DFT results

Ge2 O5 Zn1 (No. 14) by r²SCAN => shear elastic modulus 55 GPa, E-modulus 141 GPa
CaLu2ZrS6 (C2/m) by r²SCAN => shear elastic modulus 31 GPa, E-modulus 76 GPa
Co8 Ge5 Zn3 (No. 221) by r²SCAN => shear elastic modulus 75 GPa, E-modulus 199 GPa
Cs1 Ge4 Ir4 Y1 (No. 123) by r²SCAN+rVV10 => shear elastic modulus 50 GPa, E-modulus 123 GPa
Rh2Au2Hg2Cd3 (Cmmm) by GGA-PBEsol => shear elastic modulus 25 GPa, E-modulus 71 GPa
Cd1 S2 Sn1 (No. 166) by r²SCAN+rVV10 => shear elastic modulus 29 GPa, E-modulus 76 GPa
Ca6 In3 Mg20 (No. 166) by r²SCAN => shear elastic modulus 24 GPa, E-modulus 59 GPa
Li2Cr2O7 (lithium bichromate) (No. 15) by r²SCAN => shear elastic modulus 21 GPa, E-modulus 52 GPa
Ni13 Pt11 (No. 164) by r²SCAN => shear elastic modulus 98 GPa, E-modulus 255 GPa
Fe5 Sn7 (No. 107) by r²SCAN => shear elastic modulus 40 GPa, E-modulus 99 GPa
N1 O2 Ta1 Ti2 (No. 12) by r²SCAN => shear elastic modulus 133 GPa, E-modulus 336 GPa
pyrite-type palladium diantimonide by r²SCAN => shear elastic modulus 37 GPa, E-modulus 99 GPa
La3 O7 (No. 8) by r²SCAN => shear elastic modulus 32 GPa, E-modulus 86 GPa
La2 Mg1 O2 Se2 (No. 137) by r²SCAN+rVV10 => shear elastic modulus 39 GPa, E-modulus 100 GPa
Cr1 O5 P1 (No. 62) by r²SCAN => shear elastic modulus 33 GPa, E-modulus 77 GPa
Al23 O7 (No. 156) by r²SCAN+rVV10 => shear elastic modulus 67 GPa, E-modulus 168 GPa